DFT results

Be₈CoIrAl₂ (space group P4̄m2), [100] axis strained uniaxially by +0.5% / LAK / harmonic average of the effective mass of holes over crystal directions 0.299 m0
LaSiO (space group R3̄m) / PBEsol / harmonic average of the effective mass of holes over crystal directions 1.400 m0